First-principles data

formula, space group, theory, result
trigonal O9Ra3Ta2V, "P-3m1, No. 164", r²SCAN+U, shortest Ta–O distance 1.94 Å; shortest V–O distance 2.18 Å; shortest Ra–O distance 2.92 Å
monoclinic CeNa2PuSe4, "P2/m, No. 10", r²SCAN+rVV10, shortest Pu–Se distance 2.93 Å; shortest Ce–Se distance 2.97 Å; shortest Na–Se distance 3.02 Å
Ag3IrF6, P21/c, DFT-r2SCAN, shortest Ir–F distance 2.02 Å; shortest Ag–F distance 2.40 Å
Fe2ICl6, C2/c, r²SCAN+U+rVV10, shortest Fe–Cl distance 2.14 Å; I–I nearest-neighbor distance 2.96 Å
tetragonal La2Mg17Ru4, "I-42m, No. 121", DFT-r2SCAN, shortest La–Ru distance 2.46 Å; shortest Mg–Ru distance 2.73 Å; Mg–Mg nearest-neighbor distance 2.91 Å
cubic Fe4TiW, "F-43m, No. 216", DFT-r2SCAN, Fe–Fe nearest-neighbor distance 2.39 Å; shortest Ti–Fe distance 2.81 Å; shortest W–Fe distance 2.81 Å
triclinic Ca13Pt2, "P-1, No. 2", DFT-r2SCAN, shortest Ca–Pt distance 2.80 Å; Ca–Ca nearest-neighbor distance 3.95 Å
orthorhombic Cr2Fe10Y, "Immm, No. 71", DFT-r2SCAN, Cr–Cr nearest-neighbor distance 2.22 Å; Fe–Fe nearest-neighbor distance 2.41 Å; shortest Y–Fe distance 2.98 Å